DFT results

Compound  Theory  Remark  Result  lab value
Al2O3(01-12) (R-3c) covered by Sr2ZnN2(110) (I4/mmm)  r2SCAN+rVV10 with HSE06 band edges  -  VBM of Sr2ZnN2 relative to Al2O3 2.28 eV; CBM of Sr2ZnN2 relative to Al2O3 -4.30 eV  -
Si(100) (Fd-3m) covered by LaRhO3(100) (Pnma), fit 3  r2SCAN+rVV10 with HSE06 band edges  -  VBM of LaRhO3 relative to Si -1.11 eV; CBM of LaRhO3 relative to Si -0.0823 eV  -
SrCaSn(101) (Pnma) covered by BiNbO4(110) (Pnna)  r2SCAN+rVV10 with HSE06 band edges  -  VBM of BiNbO4 relative to SrCaSn -3.15 eV; CBM of BiNbO4 relative to SrCaSn 0.369 eV  -
Y3TaO7(100) (C222_1) covered by GdAlO3(100) (Pnma)  r2SCAN+rVV10 with HSE06 band edges  4f levels left out  VBM of GdAlO3 relative to Y3TaO7 -0.195 eV; CBM of GdAlO3 relative to Y3TaO7 1.58 eV  -
Li2O(111) (Fm-3m) covered by Al4C3(0001) (R-3m)  r2SCAN+rVV10 with HSE06 band edges  -  VBM of Al4C3 relative to Li2O 3.88 eV; CBM of Al4C3 relative to Li2O -0.648 eV  -
Rb2PtS2(001) (Immm) covered by CuBS2(101) (I-42d)  r2SCAN+rVV10 with HSE06 band edges  -  VBM of CuBS2 relative to Rb2PtS2 -1.86 eV; CBM of CuBS2 relative to Rb2PtS2 -1.54 eV  -
Cu2O(110) (Pn-3m) covered by Cu2ZnSiTe4(110) (I-42m)  r2SCAN+rVV10 with HSE06 band edges  -  VBM of Cu2ZnSiTe4 relative to Cu2O 0.0630 eV; CBM of Cu2ZnSiTe4 relative to Cu2O -1.01 eV  -
GaN(100) (F-43m) covered by Sc2O3(100) (Ia-3)  r2SCAN+rVV10 with HSE06 band edges  -  VBM of Sc2O3 relative to GaN -1.99 eV; CBM of Sc2O3 relative to GaN 0.692 eV  the interface of GaN with Sc2O3: valence band offset = 0.4 eV (GaN's edge is the higher, plasma-enhanced MBE film, XPS), conduction band offset = 2 eV (Sc2O3's edge is the higher, pulsed laser deposited film, XPS)
R-3m YOF(0001) on P-31m CaSb2O6(11-20)  r2SCAN+rVV10 with HSE06 band edges  -  VBM of YOF relative to CaSb2O6 0.638 eV; CBM of YOF relative to CaSb2O6 2.49 eV  -
SnS2(0001) (P-3m1) covered by LiO(10-10) (P6_3/mmc)  r2SCAN+rVV10 with HSE06 band edges  -  VBM of LiO relative to SnS2 0.901 eV; CBM of LiO relative to SnS2 2.98 eV  -
Fm-3m BaO(100) on P21/c TaON(111)  r2SCAN+rVV10 with HSE06 band edges  -  VBM of BaO relative to TaON 2.22 eV; CBM of BaO relative to TaON 2.36 eV  -
I-42m Cu2CdSnS4(001) on F-43m GaAs(100)  r2SCAN+rVV10 with HSE06 band edges  -  VBM of Cu2CdSnS4 relative to GaAs -1.21 eV; CBM of Cu2CdSnS4 relative to GaAs -1.44 eV  -
SrTiO3(100) (Pm-3m) covered by CaZn2P2(10-11) (P-3m1)  r2SCAN+rVV10 with HSE06 band edges  -  VBM of CaZn2P2 relative to SrTiO3 3.12 eV; CBM of CaZn2P2 relative to SrTiO3 1.28 eV  -
SrTiO3(110) (Pm-3m) covered by RbLaO2(10-14) (R-3m), fit 2  r2SCAN+rVV10 with HSE06 band edges  -  VBM of RbLaO2 relative to SrTiO3 1.70 eV; CBM of RbLaO2 relative to SrTiO3 3.11 eV  -
P21/m HfS3(001) on P63mc ZnO(11-20)  r2SCAN+rVV10 with HSE06 band edges  -  VBM of HfS3 relative to ZnO -0.354 eV; CBM of HfS3 relative to ZnO -0.938 eV  -
P-4m2 HgCdTe2(001) [zincblende (100)] on Fd-3m Ge(100)  r2SCAN+rVV10 with HSE06 band edges  -  VBM of HgCdTe2 relative to Ge -0.717 eV; CBM of HgCdTe2 relative to Ge -0.956 eV  -
BaAl2O4(10-10) (P6_322) covered by SrAu2O4(110) (I4_1/a)  r2SCAN+rVV10 with HSE06 band edges  -  VBM of SrAu2O4 relative to BaAl2O4 0.482 eV; CBM of SrAu2O4 relative to BaAl2O4 -2.02 eV  -
ZrO2(100) (Pca2_1) covered by GeAsSe(001) (Pnna), fit 2  r2SCAN+rVV10 with HSE06 band edges  -  VBM of GeAsSe relative to ZrO2 1.71 eV; CBM of GeAsSe relative to ZrO2 -1.52 eV  -
I-42d CuInS2(110) on P4mm BaTiO3(110)  r2SCAN+rVV10 with HSE06 band edges  -  VBM of CuInS2 relative to BaTiO3 2.37 eV; CBM of CuInS2 relative to BaTiO3 0.271 eV  -
Ga7Te10(01-12) (R32) covered by BaTiO3(110) (P4mm)  r2SCAN+rVV10 with HSE06 band edges  -  VBM of BaTiO3 relative to Ga7Te10 -2.75 eV; CBM of BaTiO3 relative to Ga7Te10 -0.949 eV  -
Ba2ZnO3(001) (C2/c) covered by CdS(110) (F-43m), fit 3  r2SCAN+rVV10 with HSE06 band edges  -  VBM of CdS relative to Ba2ZnO3 -0.106 eV; CBM of CdS relative to Ba2ZnO3 -2.46 eV  -
Ag2BaSnS4(010) (I222) covered by AlAs(111)A (F-43m)  r2SCAN+rVV10 with HSE06 band edges  -  VBM of AlAs relative to Ag2BaSnS4 -0.847 eV; CBM of AlAs relative to Ag2BaSnS4 -0.187 eV  -
SrAl4O7(100) (C2/c) covered by CdAs2(110) (I4_122)  r2SCAN+rVV10 with HSE06 band edges  -  VBM of CdAs2 relative to SrAl4O7 3.66 eV; CBM of CdAs2 relative to SrAl4O7 -1.02 eV  -
CuInS2(101) (I-42d) covered by KF(100) (Fm-3m), fit 2  r2SCAN+rVV10 with HSE06 band edges  -  VBM of KF relative to CuInS2 -3.20 eV; CBM of KF relative to CuInS2 4.01 eV  -
AgLaOS(001) (P4/nmm) covered by Bi2O2Se(103) (I4/mmm)  r2SCAN+rVV10 with HSE06 band edges  -  VBM of Bi2O2Se relative to AgLaOS -0.827 eV; CBM of Bi2O2Se relative to AgLaOS -2.27 eV  -
HfO2(110) (Fm-3m) covered by BaZrO3(110) (Pm-3m), fit 2  r2SCAN+rVV10 with HSE06 band edges  -  VBM of BaZrO3 relative to HfO2 -0.365 eV; CBM of BaZrO3 relative to HfO2 -1.12 eV  -
R-3c AlF3(10-11) on P41212 SiO2(101), fit 4  r2SCAN+rVV10 with HSE06 band edges  -  VBM of AlF3 relative to SiO2 -2.79 eV; CBM of AlF3 relative to SiO2 0.399 eV  -
Ba3GeO(010) (Pnma) covered by Cs2ZrCl6(100) (Fm-3m)  r2SCAN+rVV10 with HSE06 band edges  -  VBM of Cs2ZrCl6 relative to Ba3GeO -4.57 eV; CBM of Cs2ZrCl6 relative to Ba3GeO -0.227 eV  -
P21/m ZrSe3(001) on Fm-3m BaF2(111)  r2SCAN+rVV10 with HSE06 band edges  -  VBM of ZrSe3 relative to BaF2 3.10 eV; CBM of ZrSe3 relative to BaF2 -4.79 eV  -
ZnO(10-10) (P6_3mc) covered by CsICl2(01-12) (R-3m)  r2SCAN+rVV10 with HSE06 band edges  -  VBM of CsICl2 relative to ZnO 0.0229 eV; CBM of CsICl2 relative to ZnO 0.707 eV  -
P-4m2 Si3Ge(112) [diamond structure (110)] on Pnma LaGaO3(001)  r2SCAN+rVV10 with HSE06 band edges  -  VBM of Si3Ge relative to LaGaO3 4.41 eV; CBM of Si3Ge relative to LaGaO3 -0.272 eV  -
BaTe(100) (Fm-3m) covered by CaO(100) (Fm-3m)  r2SCAN+rVV10 with HSE06 band edges  -  VBM of CaO relative to BaTe -1.88 eV; CBM of CaO relative to BaTe 1.39 eV  -